Simulation summary

A Ti atom (bonded to 1 O at 1.80 Å and 4 N at 1.98 to 2.28 Å; 2.3 Å from the defect's centre; in the electrode's outer plane) at an N vacancy (in the electrode's outer plane) in a stack of TiN(001)/a-Ta₂O₅/TiN(001) (+5.2 O/nm²) was studied in DFT (r2SCAN) (remark: one small model of the interface), where its q_Bader(Ti) in the ground state equals 1.93 e.

Within r²SCAN+rVV10, one Ti atom on free-standing monolayer 1H-MoS2 with one S vacancy in the upper face, at 4% biaxial tension (where it lands from below) is found to have a Bader charge of Ti of 1.41 e, a Hirshfeld spin moment of Ti of 1.29 μ_B, a total magnetization of 4 μ_B, a d_min(Ti–S) of 2.25 Å and a d_min(Ti–Mo) of 3.12 Å.

Within r²SCAN on r²SCAN+rVV10 geometries, a surface Ti atom (bonded to 6 O, and to O of the adsorbate; 3.9 Å below the adsorbate-free surface's top heavy atom) beside adsorbed atomic O on hydroxylated anatase TiO2(001), with 4.7 terminal OH per nm² (coverage 0.78 per nm²) (remark: the real surface's full reconstruction is left out; a bond of the surface opens) is found to have a ground-state q_Bader(Ti) of 2.32 e and a Bader charge of Ti with the core hole (hole charge included) of 2.10 e.

The complex formed by a substitutional Ti impurity at the Ga site and a Ga-site vacancy (Ti_Ga–V_Ga) in beta-gallium(III) oxide (space group C2/m, monoclinic) (charge -2, on the Ga site with 4 O at 1.84 to 1.87 Å, atom: Ti with 6 O at 1.92 to 1.99 Å, part of the defect) was studied in DFT (r2SCAN), where its Ti Bader charge q (ground state) equals 2.33 e.